Within BEEF-vdW on rescaled rev-vdW-DF2 geometries, indiffusion of atomic nitrogen at the nickel/silicon-terminated NiSi(010) surface (a, b, c labelled so that b < a < c, 1.7 N atoms per square nanometre, from the lowest-energy site no deeper than 2.15 Å to the lowest-energy site between 2.15 and 4.3 Å deep) (remark: not checked against measurements; a host atom moved far off its site; metastable, as a structure with a displaced host atom lies lower; the saddle leads to a state with a displaced host atom; not the effective barrier, as the route passes a lower minimum that would trap the atom) is found to have a transition-state energy relative to the initial state, excluding zero-point energy of 0.95 eV.
Within BEEF-vdW on rescaled rev-vdW-DF2 geometries, near-surface outward diffusion of atomic O in the Si-terminated TaSi₂(101̄2) slab (θ_O = 4.9 nm⁻² (5 atoms/cell), least-bound atom, IS: lowest minimum at depth 2.15–4.3 Å, FS: lowest subsurface minimum at depth ≤ 2.15 Å, rest of the adlayer still adsorbed) (remark: not checked against measurements; not the effective barrier, as the route passes a lower minimum that would trap the atom) is found to have a transition-state energy relative to the initial state, excluding zero-point energy of 0.32 eV.
Within r2SCAN+rVV10 on rescaled rev-vdW-DF2 geometries, outward diffusion of B at the N-terminated ε-TaN(10-11) surface (1.2 B atoms/nm², from its most stable site 2.15 to 4.3 Å deep to that up to 2.15 Å deep) (remark: not checked against measurements; the saddle leads to a state with a displaced host atom; not the effective barrier, as the route passes a lower minimum that would trap the atom) is found to have a transition-state energy relative to the initial state, excluding zero-point energy of 1.48 eV.